Calculated properties

Compound, Space group, Case, Method, Result
orthorhombic W2IrNi, Pmmm, -, DFT-r2SCAN, V/N 14.1 Å^3/atom
monoclinic RbKP2F8, C2, -, AM05, calculated smallest direct gap 4.766 eV
triclinic Se3S, P1, -, rVV10, V/N 28.2 Å^3/atom
B2 RuSi, -, -1.2% uniaxial strain parallel to [111], DFT-r2SCAN, N(E) within ~0.2 eV of EF 0.097 states/eV per atom; ΔE vs. the undeformed cell 1.339 meV/atom; uniaxial stress (tension positive) -3.002 GPa